Calculated properties

Tl₂B₄O₅(OH)₄·H₂O (P-1) / DFT-r2SCAN / distance between the nearest hydrogen and oxygen atoms 0.97 Å / distance between the nearest boron and oxygen atoms 1.36 Å / distance between the nearest thallium and oxygen atoms 2.76 Å
Ti3NbPd (C2/m) / DFT-r2SCAN / Nb–Nb nearest-neighbor distance 2.67 Å / distance between the nearest titanium and palladium atoms 2.67 Å / distance between the nearest titanium and niobium atoms 2.76 Å
Sc₁₄ZrTi (Amm2) / DFT-r2SCAN / distance between the nearest scandium and titanium atoms 3.14 Å / Sc–Sc nearest-neighbor distance 3.16 Å / distance between the nearest scandium and zirconium atoms 3.16 Å
Ba₄AgAuO (Cmcm) / DFT-r2SCAN / distance between the nearest barium and oxygen atoms 2.58 Å / distance between the nearest barium and gold atoms 3.25 Å / distance between the nearest barium and silver atoms 3.49 Å
Ag₂CuTeS₄ (I-4) / DFT-r2SCAN / distance between the nearest copper and sulfur atoms 2.27 Å / distance between the nearest tellurium and sulfur atoms 2.52 Å / distance between the nearest silver and sulfur atoms 2.53 Å
La₂Ni₂Zn (C2/c) / DFT-r2SCAN / Ni–Ni nearest-neighbor distance 2.55 Å / distance between the nearest nickel and zinc atoms 2.59 Å / distance between the nearest lanthanum and nickel atoms 2.87 Å
YSc₄Ga₅ (P4/mmm) / DFT-r2SCAN / distance between the nearest scandium and gallium atoms 2.89 Å / distance between the nearest yttrium and gallium atoms 3.07 Å
KNiAl₂(PO₄)₃·2H₂O (C2/c) / r2SCAN+U / distance between the nearest hydrogen and oxygen atoms 0.98 Å / distance between the nearest phosphorus and oxygen atoms 1.52 Å / distance between the nearest aluminum and oxygen atoms 1.77 Å / distance between the nearest nickel and oxygen atoms 2.00 Å / distance between the nearest potassium and oxygen atoms 2.80 Å
TlPdF₆ (P-1) / DFT-r2SCAN / distance between the nearest palladium and fluorine atoms 1.96 Å / distance between the nearest thallium and fluorine atoms 2.09 Å
Mg₄ZnGa₂ (R-3m) / DFT-r2SCAN / distance between the nearest magnesium and gallium atoms 2.78 Å / distance between the nearest magnesium and zinc atoms 2.84 Å
Sc5Co2Ag (I4/mcm) / DFT-r2SCAN / distance between the nearest scandium and cobalt atoms 2.64 Å / distance between the nearest scandium and silver atoms 2.98 Å
MnPd₆Cu (P4/mmm) / DFT-r2SCAN / distance between the nearest palladium and copper atoms 2.72 Å / Pd–Pd nearest-neighbor distance 2.72 Å / distance between the nearest manganese and palladium atoms 2.74 Å
YZr₂Co₃ (P4/mmm) / DFT-r2SCAN / distance between the nearest zirconium and cobalt atoms 2.71 Å / distance between the nearest yttrium and cobalt atoms 2.98 Å
Ti4FeCo5 (P4/mmm) / DFT-r2SCAN / distance between the nearest iron and cobalt atoms 2.50 Å / distance between the nearest titanium and cobalt atoms 2.57 Å
K8I4BrCl3 (R-3m) / r2SCAN+rVV10 / distance between the nearest potassium and chlorine atoms 3.20 Å / distance between the nearest potassium and bromine atoms 3.25 Å / distance between the nearest potassium and iodine atoms 3.42 Å
Fr₂LiRh₃F₁₂ (R-3m) / DFT-r2SCAN / distance between the nearest rhodium and fluorine atoms 1.96 Å / distance between the nearest lithium and fluorine atoms 2.03 Å / distance between the nearest francium and fluorine atoms 3.09 Å
double perovskite Ba₂CaReO₆ (Fm-3m) / DFT-r2SCAN / distance between the nearest rhenium and oxygen atoms 1.92 Å / distance between the nearest calcium and oxygen atoms 2.27 Å / distance between the nearest barium and oxygen atoms 2.97 Å
C₇H₉BrCuN (C2/c) / r2SCAN+rVV10 / distance between the nearest hydrogen and carbon atoms 1.08 Å / distance between the nearest nitrogen and carbon atoms 1.34 Å / C–C nearest-neighbor distance 1.39 Å / distance between the nearest nitrogen and copper atoms 1.97 Å / distance between the nearest copper and bromine atoms 2.45 Å
Tl3Ce2ScS6 (C2/m) / r2SCAN+rVV10 / distance between the nearest scandium and sulfur atoms 2.62 Å / distance between the nearest cerium and sulfur atoms 2.84 Å / distance between the nearest thallium and sulfur atoms 3.16 Å
Pa(SO₄)₂Br (P-3m1) / DFT-r2SCAN / distance between the nearest sulfur and oxygen atoms 1.42 Å / distance between the nearest protactinium and oxygen atoms 2.25 Å / distance between the nearest protactinium and bromine atoms 2.93 Å
CaZrMn₄Si₄ (P4/mmm) / DFT-r2SCAN / Si–Si nearest-neighbor distance 2.34 Å / distance between the nearest manganese and silicon atoms 2.36 Å / distance between the nearest zirconium and silicon atoms 2.94 Å / distance between the nearest calcium and silicon atoms 2.98 Å
Rh₂ZrGe (Cmcm) / DFT-r2SCAN / distance between the nearest rhodium and germanium atoms 2.51 Å / distance between the nearest rhodium and zirconium atoms 2.85 Å
MnCl₃ (P-1) / r2SCAN+U+rVV10 / distance between the nearest manganese and chlorine atoms 2.27 Å
C₁₆H₁₀BrF₃N₂O (P-1) / r2SCAN+rVV10 / distance between the nearest carbon and hydrogen atoms 1.08 Å / distance between the nearest carbon and nitrogen atoms 1.15 Å / distance between the nearest carbon and oxygen atoms 1.22 Å / distance between the nearest carbon and fluorine atoms 1.34 Å / C–C nearest-neighbor distance 1.38 Å / distance between the nearest carbon and bromine atoms 1.89 Å
Ni₅Ge₂ (P6₃cm) / DFT-r2SCAN / distance between the nearest nickel and germanium atoms 2.31 Å
V₂IrC (R-3m) / DFT-r2SCAN / distance between the nearest vanadium and carbon atoms 1.99 Å / distance between the nearest vanadium and iridium atoms 2.69 Å
Y₆Cu₂In (Immm) / DFT-r2SCAN / Cu–Cu nearest-neighbor distance 2.43 Å / distance between the nearest yttrium and copper atoms 2.78 Å / distance between the nearest yttrium and indium atoms 3.11 Å
Ti₂PdPtCu₂Al₂ (P-4m2) / DFT-r2SCAN / distance between the nearest copper and aluminum atoms 2.64 Å / distance between the nearest palladium and aluminum atoms 2.64 Å / distance between the nearest titanium and copper atoms 2.64 Å / distance between the nearest titanium and platinum atoms 2.64 Å
Ta₂Ni₉Cu (P4/mmm) / DFT-r2SCAN / distance between the nearest tantalum and nickel atoms 2.49 Å / distance between the nearest nickel and copper atoms 2.50 Å / Ni–Ni nearest-neighbor distance 2.50 Å
Na₂LiSrBr₅ (Cmc2₁) / r2SCAN+rVV10 / distance between the nearest lithium and bromine atoms 2.42 Å / distance between the nearest sodium and bromine atoms 2.89 Å / distance between the nearest strontium and bromine atoms 3.01 Å
Cu₃SnBr₂F₆ (C2/m) / r2SCAN+U / distance between the nearest copper and fluorine atoms 1.92 Å / distance between the nearest tin and fluorine atoms 1.93 Å / distance between the nearest copper and bromine atoms 2.30 Å
AuS₂Br (C222₁) / r2SCAN+rVV10 / S–S nearest-neighbor distance 1.94 Å / distance between the nearest gold and sulfur atoms 2.35 Å / distance between the nearest gold and bromine atoms 2.60 Å